Computed values

DFT-r2SCAN gives monoclinic Sc$_6$AsS$_3$ (30-1) (P2$_1$/m) an E$_{vac}$ − E$_F$ of 3.1 eV.